We ran r²SCAN on Ca2NbPt3Ge4 in P-4m2 and found that its calculated SOC-corrected band gap is 0.00 eV.
When tetragonal Ni₂PtZn in I-4m2, no. 119 is calculated with r²SCAN, the plasma energy is 5.46 eV, the Fermi velocity v_F (rms) is 4.67 ×10⁵ m/s, the interconnect figure of merit ρλ is 10.7 ×10⁻¹⁶ Ω m², the ω_p,min is 5.21 eV, the max. plasma freq. is 5.95 eV and the ρλ product along the best axis is 10.7 ×10⁻¹⁶ Ω m².
We ran r²SCAN on rhombohedral V₃FeRu₄ in R-3m, no. 166 and found that its stiffness coefficient c11 is 388 GPa, its stiffness coefficient c12 is 194 GPa, its stiffness coefficient c13 is 177 GPa, its stiffness coefficient c33 is 403 GPa, its stiffness coefficient c44 is 98.8 GPa and its stiffness coefficient c14 is -15.5 GPa.
When rhombohedral Hf₂ZrCu₉ in R-3m, no. 166 is calculated with r²SCAN, the cell volume per atom is 14 Å³ per atom.
We ran r²SCAN on monoclinic Y₆CoPd₂ in P2₁/c, no. 14 and found that its electric field gradient (EFG) V_zz at cobalt nuclei is -0.81 ×10²¹ V/m², its EFG asymmetry (Co) is 0.94, its magnitude of C_Q(Co) is 8.24 MHz, its highest Co NQR frequency is 1.60 MHz, its electric field gradient (EFG) V_zz at palladium nuclei is -8.06 ×10²¹ V/m² and its EFG asymmetry (Pd) is 0.95.
We ran r²SCAN on hexagonal LuTa₇O₁₉ in P-6c2, no. 188 and found that its average Bader volume of Lu is 13.1 Å3, its average Bader volume of Ta is 8.9 Å3 and its average Bader volume of O is 13.2 Å3.
When tetragonal Fe₃AuAl₄ in P4/mmm, no. 123 is calculated with r²SCAN, the N(E_F) with SOC is 0.60 per eV per atom.
We ran r2SCAN shifted to the HSE06 gap with spin–orbit coupling on Cs2Mg2Po3 in C2/m and found that its calculated excess of the optical onset over the energy gap is 0.21 eV, its direct optical absorption onset E_onset at 10 μm⁻¹ is 2.73 eV, its absorption coefficient at 589 nm from direct transitions is 3.6 per μm and its ideal solar cell efficiency η (thickness L = 0.5 μm, direct absorption) is 25.5 %.
We ran r2SCAN+U on orthorhombic PbCdCoO₄ in Imma, no. 74 and found that its antiferromagnetic-to-paramagnetic transition temperature is 9.8 K, its MFA critical temperature T_c is 17 K, its Curie–Weiss θ is -38 K, its magnon bandwidth is 4.2 meV, its maximum spin-wave velocity is 2.4 km/s and its slowest magnon speed is 0.83 km/s.
We ran r2SCAN+rVV10 on Li2ZrI6 in R-3 and found that its electron band mass is 2.40 m₀.
When RbNaZrS3 in C2/c is calculated with r2SCAN+rVV10, the conduction-band density-of-states effective mass is 3.0 m₀, the CB effective density of states at 300 K is 1.3e+20 per cm³, the energy separation to the next conduction band is 0.55 eV, the effective mass of a hole (m*_h) is 1.1 m₀, the density-of-states mass m_d* for holes is 1.1 m₀ and the effective density of states at the valence band edge at 300 K is 2.9e+19 per cm³.
When orthorhombic Ra₂La₂Mn₄O₁₁ in Cmmm, no. 65 is calculated with HSE06, the calculated band gap E_g is 1.6 eV.
We ran r2SCAN+rVV10 on Cs2TlCu2Cl6 in C2/m and found that its calculated band gap of the insulating spin channel is 3.59 eV.
We ran r²SCAN on hexagonal SrGaGe in P-6m2, no. 187 and found that its formation enthalpy is -0.6 eV atom⁻¹.
When orthorhombic UTeBr in Pmmn, no. 59 is calculated with r2SCAN+rVV10, the E above hull is 99 meV/atom, the cohesive energy of the solid is 4.63 eV atom⁻¹, the ρ is 6.55 g/cm^3 and the spin-orbit-corrected formation energy per atom is -1.251 eV atom⁻¹.
We ran r²SCAN on monoclinic BeP₂O₆ in P2₁/c, no. 14 and found that its pressure coefficient of the band gap dE_g/dP is 58.1 meV/GPa, its calculated derivative of the band gap with respect to ln V is -2.32 eV, its calculated volume deformation potential of the minimum direct band gap is -1.38 eV and its bulk modulus under hydrostatic loading is 39.9 GPa.